With HSE06, we obtain for rhombohedral CsF5Tl4 in R-3m a V/N of 23.6 Å³/atom. With r²SCAN, we obtain for monoclinic AcNbO6Ra2 in C2/m a density ρ of 8.30 g cm⁻³, a formation energy with respect to competing phases of -1 meV atom⁻¹ and a cohesive energy of 6.18 eV per atom. With PBE, we obtain for orthorhombic CuLiNa2Te2 in Ibam a density ρ of 4.28 g cm⁻³, a formation energy with respect to competing phases of 14 meV atom⁻¹ and a cohesive energy of 2.76 eV per atom. Calculations on cubic BiK2O6Te in Fm-3m with r²SCAN yield a ΔHf of -1.40 eV per atom. Calculations on Mn2BeAs2 in P42/nmc with r²SCAN yield a net magnetic moment μ of 0.00 μB per atom. With PBE, we obtain for monoclinic Au2I5Rb3 in C2/m a net magnetic moment μ of 0.00 μB per atom. With r2SCAN+U, we obtain for tetragonal AuF6KNi in I-4m2 a V/N of 16.1 Å³/atom. With the RPA on formation and cohesion (on PBEsol's orbitals), we obtain for B2 OsTi a RPA atomization energy per atom of 6.94 eV per atom. With r²SCAN, we obtain for orthorhombic B4ReTc in Pmmn a density ρ of 10.04 g cm⁻³, a formation energy with respect to competing phases of -3 meV atom⁻¹, a cohesive energy of 6.90 eV per atom and a total DOS at the Fermi energy of 0.21 per eV per atom. Calculations on ZnCo2Mn2S5 in P3m1 with r2SCAN+rVV10 yield a ΔHf of -0.80 eV per atom. With HSE06, we obtain for trigonal F6O3Rb2Ta2 in P-3m1 a net magnetic moment μ of 0.00 μB per atom. Calculations on hexagonal K2O4Ru in P-62m with r²SCAN yield a density ρ of 3.69 g cm⁻³, a formation energy with respect to competing phases of 36 meV atom⁻¹ and a cohesive energy of 4.24 eV per atom. With r2SCAN+U, we obtain for tetragonal LiO4VY in P4/nmm a ΔHf of -2.95 eV per atom. Experimentally, CaO6Ta2 (phase not stated) has a band gap of 4.0 eV. With HSE06, we obtain for orthorhombic CaO6Ta2 in Pmmn a calculated Eg of 4.76 eV. With r2SCAN+rVV10, we obtain for hexagonal ClIPb in P-62m a density ρ of 6.91 g cm⁻³ and a cohesive energy of 3.03 eV per atom. Calculations on Li3Mn2In3O8 in C222 with r2SCAN+U yield a net magnetic moment μ of 0.00 μB per atom.